First-principles data

According to PBEsol+DMFT at 600 K with a fixed double counting, paramagnetic, Al9 Ca4 Lu2 Mn3 [C2] (double counting: fixed, bands: pbesol, kelvin: 600) has a calculated paramagnetic-phase band gap from dynamical mean-field theory of 0.0 eV, a largest PM-state long-lived site magnetic moment along one axis calculated with DMFT of 3.50 μ_B and a largest equal-time local moment ⟨m_z²⟩^(1/2) from dynamical mean-field theory (DMFT) of 3.64 μ_B.

At the r2SCAN+DMFT at 600 K with J = 0.68 eV and a fixed double counting, paramagnetic level, Mn3Fe2SiC [Fd-3m] (j: 0.68, double counting: fixed, bands: r2scan, kelvin: 600) shows a calculated paramagnetic-phase band gap from dynamical mean-field theory of 0.0 eV and a largest PM-state long-lived site magnetic moment along one axis calculated with DMFT of 1.61 μ_B.

At the r2SCAN+DMFT at 600 K, paramagnetic level, Fe1 Ir2 Na3 O9 Sc2 [P-6m2] (double counting: following, kelvin: 600) shows a calculated paramagnetic-phase band gap from dynamical mean-field theory of 2.3 eV, a largest PM-state long-lived site magnetic moment along one axis calculated with DMFT of 4.62 μ_B and a largest equal-time local moment ⟨m_z²⟩^(1/2) from dynamical mean-field theory (DMFT) of 4.65 μ_B.

At the r2SCAN+DMFT at 600 K with a fixed double counting, paramagnetic level, Ga1 N2 Sc2 V1 [P6$_3$/mmc] (double counting: fixed, bands: r2scan, kelvin: 600) shows a calculated paramagnetic-phase band gap from dynamical mean-field theory of 0.0 eV, a largest PM-state long-lived site magnetic moment along one axis calculated with DMFT of 0.69 μ_B and a largest equal-time local moment ⟨m_z²⟩^(1/2) from dynamical mean-field theory (DMFT) of 1.91 μ_B.

At the PBEsol+DMFT at 600 K with a fixed double counting, paramagnetic level, Be3 C1 Mn3 [Fd-3m] (double counting: fixed, bands: pbesol, kelvin: 600) shows a calculated paramagnetic-phase band gap from dynamical mean-field theory of 0.0 eV, an effective mass enhancement from dynamical mean-field theory of 2.31, a Sommerfeld coefficient γ per formula unit from DMFT of 45.2 mJ/(mol K²), a largest PM-state long-lived site magnetic moment along one axis calculated with DMFT of 1.07 μ_B and a largest equal-time local moment ⟨m_z²⟩^(1/2) from dynamical mean-field theory (DMFT) of 2.22 μ_B.

According to r2SCAN+DMFT at 600 K with a fixed double counting, paramagnetic, C3 Hf2 Mn4 Zn3 [Cmcm] (double counting: fixed, bands: r2scan, kelvin: 600) has a calculated paramagnetic-phase band gap from dynamical mean-field theory of 0.0 eV, a largest PM-state long-lived site magnetic moment along one axis calculated with DMFT of 0.77 μ_B and a largest equal-time local moment ⟨m_z²⟩^(1/2) from dynamical mean-field theory (DMFT) of 2.09 μ_B.

At the r2SCAN+DMFT at 600 K, paramagnetic level, Cr1 Nb5 O6 [P4/mmm] (double counting: following, bands: r2scan, kelvin: 600) shows a calculated paramagnetic-phase band gap from dynamical mean-field theory of 0.0 eV, a largest PM-state long-lived site magnetic moment along one axis calculated with DMFT of 1.91 μ_B and a largest equal-time local moment ⟨m_z²⟩^(1/2) from dynamical mean-field theory (DMFT) of 2.41 μ_B.

According to PBEsol+DMFT at 600 K with a fixed double counting, paramagnetic, Al2 Co3 Fe1 Hf1 Mo1 [Pmm2] (double counting: fixed, bands: pbesol, kelvin: 600) has a calculated paramagnetic-phase band gap from dynamical mean-field theory of 0.0 eV, an effective mass enhancement from dynamical mean-field theory of 1.88, a Sommerfeld coefficient γ per formula unit from DMFT of 45.9 mJ/(mol K²), a largest PM-state long-lived site magnetic moment along one axis calculated with DMFT of 0.53 μ_B and a largest equal-time local moment ⟨m_z²⟩^(1/2) from dynamical mean-field theory (DMFT) of 1.75 μ_B.

At the PBEsol+DMFT at 600 K with a fixed double counting, paramagnetic level, Ni9Ge [Amm2] (double counting: fixed, bands: pbesol, kelvin: 600) shows a calculated paramagnetic-phase band gap from dynamical mean-field theory of 0.0 eV, an effective mass enhancement from dynamical mean-field theory of 1.90, a Sommerfeld coefficient γ per formula unit from DMFT of 116.0 mJ/(mol K²), a largest PM-state long-lived site magnetic moment along one axis calculated with DMFT of 0.29 μ_B and a largest equal-time local moment ⟨m_z²⟩^(1/2) from dynamical mean-field theory (DMFT) of 1.04 μ_B.

At the PBEsol+DMFT at 600 K with a fixed double counting, paramagnetic level, CrN [F-43m] (double counting: fixed, bands: pbesol, kelvin: 600) shows a calculated paramagnetic-phase band gap from dynamical mean-field theory of 0.0 eV, a largest PM-state long-lived site magnetic moment along one axis calculated with DMFT of 1.75 μ_B and a largest equal-time local moment ⟨m_z²⟩^(1/2) from dynamical mean-field theory (DMFT) of 2.44 μ_B.

According to PBEsol+DMFT at 600 K with a fixed double counting, paramagnetic, Co1 Ni3 Te8 V4 [Pm] (double counting: fixed, bands: pbesol, kelvin: 600) has a calculated paramagnetic-phase band gap from dynamical mean-field theory of 0.0 eV, an effective mass enhancement from dynamical mean-field theory of 1.60, a Sommerfeld coefficient γ per formula unit from DMFT of 57.5 mJ/(mol K²), a largest PM-state long-lived site magnetic moment along one axis calculated with DMFT of 0.70 μ_B and a largest equal-time local moment ⟨m_z²⟩^(1/2) from dynamical mean-field theory (DMFT) of 2.09 μ_B.

At the PBEsol+DMFT at 600 K with a fixed double counting, paramagnetic level, Cr3GeC [Cmcm] (double counting: fixed, bands: pbesol, kelvin: 600) shows a calculated paramagnetic-phase band gap from dynamical mean-field theory of 0.0 eV, an effective mass enhancement from dynamical mean-field theory of 1.70, a Sommerfeld coefficient γ per formula unit from DMFT of 24.2 mJ/(mol K²), a largest PM-state long-lived site magnetic moment along one axis calculated with DMFT of 0.80 μ_B and a largest equal-time local moment ⟨m_z²⟩^(1/2) from dynamical mean-field theory (DMFT) of 2.11 μ_B.